Formula	Symmetry	Case	Theory	Remark	Result
HfO2	Pca21	La on Hf's site next to La on Hf's site, charge -1, spin 1/2, about C1 symmetry, nucleus: O with 3 Hf at 2.07 to 2.14 Å, 2.68 Å from the atom with the most spin	HSE06	this charge is never the stable one; the defect's images may have set the spin's place; the electron may be partly the host's own	isotropic hyperfine interaction with the oxygen-17 nucleus -5.46 MHz; axial component of the ¹⁷O hyperfine tensor, (A∥ − A_iso)/2 -5.78 MHz; oxygen-17 quadrupole coupling constant (QCC) 1.28 MHz; asymmetry parameter of the electric-field-gradient (EFG) tensor 0.72; spin density integrated over the atom's Voronoi cell 0.032 electrons; l = 0 projected spin population in the atom's PAW sphere 0.001 electrons
ordered Hf₀.₅Zr₀.₅O₂	Pc	Y_Zr–Y_Hf pair, polar orthorhombic phase, Hf and Zr in alternate (001) planes, charge -1, spin 1/2, about C1 symmetry, nucleus: O with 2 Hf at 2.12 to 2.16 Å, 1 O at 2.36 Å and 1 Y at 2.38 Å, with the most spin	PBEsol on HSE06 geometries	this charge is never the stable one	isotropic hyperfine interaction with the oxygen-17 nucleus -25.9 MHz; axial component of the ¹⁷O hyperfine tensor, (A∥ − A_iso)/2 -72.1 MHz; oxygen-17 quadrupole coupling constant (QCC) -7.23 MHz; spin density integrated over the atom's Voronoi cell 0.474 electrons
theta-Al2O3	C2/m	F on O's site next to Hf on Al's site, charge -1, spin 1/2, on the O site with 3 Al at a mean 1.83 Å and the Al site with 6 O at a mean 1.93 Å, about C1 symmetry, nucleus: O with 3 Al at 1.79 to 2.03 Å and 1 Hf at 2.19 Å, 2.19 Å from the atom with the most spin	DD-PBE0 on HSE06 geometries	-	isotropic hyperfine interaction with the oxygen-17 nucleus -17.3 MHz; axial component of the ¹⁷O hyperfine tensor, (A∥ − A_iso)/2 -6.79 MHz; oxygen-17 quadrupole coupling constant (QCC) 1.99 MHz; spin density integrated over the atom's Voronoi cell 0.057 electrons
monoclinic zirconia	-	Ti_Zr–F_O pair, charge 0, spin 1/2, on the O site with 3 Zr at a mean 2.09 Å, about C1 symmetry, nucleus: O with 3 Zr at 2.15 to 2.27 Å and 1 Ti at 2.16 Å, 2.16 Å from the atom with the most spin	PBEsol on HSE06 geometries	-	isotropic hyperfine interaction with the oxygen-17 nucleus 2.73 MHz; axial component of the ¹⁷O hyperfine tensor, (A∥ − A_iso)/2 -1.67 MHz; oxygen-17 quadrupole coupling constant (QCC) -0.88 MHz; spin density integrated over the atom's Voronoi cell 0.010 electrons
zircon-type hafnium silicate	-	Si_Hf–N_O pair, charge 0, spin 1/2, about Cs symmetry, nucleus: O with 1 Si at 1.59 Å and 1 Hf at 1.99 Å, 2.83 Å from the atom with the most spin, mean of 2 alike	DD-PBE0 on HSE06 geometries	-	isotropic hyperfine interaction with the oxygen-17 nucleus -1.87 MHz; axial component of the ¹⁷O hyperfine tensor, (A∥ − A_iso)/2 -1.50 MHz; oxygen-17 quadrupole coupling constant (QCC) -3.72 MHz; spin density integrated over the atom's Voronoi cell 0.006 electrons